Simulation summary

TiMnFePt (space group Pmmm) (+2.4% uniaxial strain along [001]) was studied in PBEsol+DMFT, where its long-time d-shell moment in the paramagnet (maximum over sites) equals 3.278 μ_B and its largest instantaneous d-shell magnetic moment equals 3.496 μ_B. Within PBEsol+DMFT, MnGe (space group Pm-3m) is found to have a long-time d-shell moment in the paramagnet (maximum over sites) of 3.302 μ_B and a largest instantaneous d-shell magnetic moment of 3.496 μ_B. Co$_2$GaGe (space group Fm$\bar{3}$m, no. 225) was studied in PBEsol+DMFT, where its long-time d-shell moment in the paramagnet (maximum over sites) equals 0.343 μ_B, its largest instantaneous d-shell magnetic moment equals 1.371 μ_B and its quasiparticle mass renormalisation equals 1.638. Within PBEsol+DMFT, BaSrRu$_2$O$_6$ (space group P6$_3$/mmc, no. 194) is found to have a long-time d-shell moment in the paramagnet (maximum over sites) of 0.707 μ_B, a largest instantaneous d-shell magnetic moment of 1.664 μ_B and a quasiparticle mass renormalisation of 1.782. Mn$_2$Pt$_2$PdNi (space group P4mm, no. 99) was studied in PBEsol+DMFT, where its long-time d-shell moment in the paramagnet (maximum over sites) equals 3.905 μ_B and its largest instantaneous d-shell magnetic moment equals 4.010 μ_B. Within PBEsol+DMFT, Fe$_4$CoNi$_3$ (space group Fmm2, no. 42) (remark: not the ground state) is found to have a long-time d-shell moment in the paramagnet (maximum over sites) of 1.663 μ_B and a largest instantaneous d-shell magnetic moment of 2.301 μ_B. Within PBEsol+DMFT, MnPdNi (space group C2/m, no. 12) (under 2.5 GPa) is found to have a long-time d-shell moment in the paramagnet (maximum over sites) of 3.794 μ_B and a largest instantaneous d-shell magnetic moment of 3.906 μ_B. MoPt$_3$Si$_5$ (space group P3m1, no. 156) was studied in PBEsol+DMFT, where its long-time d-shell moment in the paramagnet (maximum over sites) equals 0.345 μ_B, its largest instantaneous d-shell magnetic moment equals 1.847 μ_B and its quasiparticle mass renormalisation equals 1.141. HfZrFe$_7$ (space group Cm, no. 8) was studied in PBEsol+DMFT, where its long-time d-shell moment in the paramagnet (maximum over sites) equals 1.351 μ_B, its largest instantaneous d-shell magnetic moment equals 2.170 μ_B and its quasiparticle mass renormalisation equals 2.602. FeIr$_3$ (space group Pm$\bar{3}$m, no. 221) (uniaxially strained by +0.75% along [110]) was studied in PBEsol+DMFT, where its long-time d-shell moment in the paramagnet (maximum over sites) equals 0.845 μ_B, its largest instantaneous d-shell magnetic moment equals 2.053 μ_B and its quasiparticle mass renormalisation equals 1.427. Ni5PdGe3 (space group Amm2) was studied in PBEsol+DMFT, where its long-time d-shell moment in the paramagnet (maximum over sites) equals 0.034 μ_B, its largest instantaneous d-shell magnetic moment equals 0.978 μ_B and its quasiparticle mass renormalisation equals 1.237. BaFeSb$_2$O$_6$ (space group R3, no. 146) was studied in PBEsol+DMFT, where its long-time d-shell moment in the paramagnet (maximum over sites) equals 3.821 μ_B and its largest instantaneous d-shell magnetic moment equals 3.849 μ_B. LaPd$_3$B (space group Pm$\bar{3}$m, no. 221) was studied in PBEsol+DMFT, where its long-time d-shell moment in the paramagnet (maximum over sites) equals 0.035 μ_B, its largest instantaneous d-shell magnetic moment equals 0.788 μ_B and its quasiparticle mass renormalisation equals 1.022. Within PBEsol+DMFT, FeTa2TeS5 (space group Cm) is found to have a long-time d-shell moment in the paramagnet (maximum over sites) of 2.134 μ_B and a largest instantaneous d-shell magnetic moment of 2.410 μ_B. ZrW$_3$CrN$_5$ (space group R3m, no. 160) (in the unit cell of ZrNb$_3$CrN$_5$) was studied in PBEsol+DMFT, where its long-time d-shell moment in the paramagnet (maximum over sites) equals 0.080 μ_B, its largest instantaneous d-shell magnetic moment equals 1.820 μ_B and its quasiparticle mass renormalisation equals 1.036. Within PBEsol+DMFT, Fe6Pd5Ni (space group Immm) is found to have a long-time d-shell moment in the paramagnet (maximum over sites) of 2.718 μ_B and a largest instantaneous d-shell magnetic moment of 2.879 μ_B.